| Compound | System | Functional | Remark | Result |
|---|---|---|---|---|
| alpha-gallium nitride | Mn_{Ga}-V_{N}, charge -1, spin 2, about C1 symmetry, nucleus: Ga with 3 N at 1.96 to 2.00 Å, 2.82 Å from the atom with the most spin | DD-PBE0 on HSE06 geometries | may be spin-contaminated | local spin population from Voronoi analysis -0.044 electrons |
| N(CH3)2(ads) → CH3NCH2(ads) + H(ads) on Mo3Si(110) (Si termination, O precoverage 11.8 nm⁻²) | A = 1.35 nm² | harmonic transition-state theory on RPBE//rev-vdW-DF2 | the surface itself rearranges; the layer has a lower arrangement that the search missed | 200 °C forward rate constant, log10(k/s⁻¹) 2.6; 300 °C forward rate constant, log10(k/s⁻¹) 4.3; 400 °C forward rate constant, log10(k/s⁻¹) 5.5 |
| silicon (100) surface, initially bare with p(2×2) buckled dimers, after adsorption of 6.8 × 10¹⁴ HCl molecules/cm² | cell area 1.18 nm² | r²SCAN+rVV10 | a rebuilt layer, which a real surface needn't reach | pre-modification mean Bader charge, lifted surface Si bonded to 3 added Cl -0.35 e |
| the intermediate in the aqueous cleavage of the In-N bond of In(NH2)2(NH3)-NHIn(NH2)2(NH3) (a cluster model of InN) by H2O2 (keeping its O-O bond) | 3 further explicit waters, etchant at 1 mol/L, a path on which the metal first binds the new group; at this point: with the bond whole and a new group other than water on the metal | B3LYP-D4/C-PCM | - | In–N distance to the leaving group 2.243 Å |
| Al(CH3CH(CH2)CH3)3(ads) + ZrI4(ads) → Al(CH3CH(CH2)CH3)3I(ads) + ZrI3(ads) on Al-terminated D0₂₃-ZrAl3(110) | - | harmonic transition-state theory on RPBE//rev-vdW-DF2 | an adsorbate has partly split; only an estimate, as no saddle converged; a reactant or product has no intact minimum | log10 of the reverse rate constant in s⁻¹ at 300 °C, per site at unit coverages 3.3 |
| Zr(CH3O)2Cl2 + CH3OH → Zr(CH3O)3Cl + HCl (gas-phase protonolysis) | - | CCSD(T)//ωB97X-D3(BJ) | the same calculation in ωB97M-V missed its lab check on transition metals' reaction enthalpies | heat of reaction ΔH at 298 K 20.4 kJ/mol |
| θ-TaN(0001), with a full layer of NH in the places of the next N | reaction N-H* + MoO2Cl2 → N-MoO2Cl* + HCl (first ligand exchange), 0.89 nm² cell | r²SCAN+rVV10 | a structure isn't fully relaxed; its electronic state is in doubt | ZPE correction to the activation barrier, relative to the adsorbed state -0.14 eV; ΔZPE_ads before reaction -0.01 eV |
| O interstitial in the interfacial region of Al2O3 on Ga-terminated (001) GaAs | 1.0 Å into the amorphous Al2O3 from interface 2, the lower cation-terminated (001) face of GaAs against Al2O3, bonded to 1 Al + 2 Ga at charge +2, bonded to 1 Al + 2 Ga at charge -2, Fermi level at the VBM of GaAs, against O2 molecules | HSE06 | one site in one model; the defect moves or rebonds away from this site; not checked against measurements | formation energy, charge state -2 0.26 eV |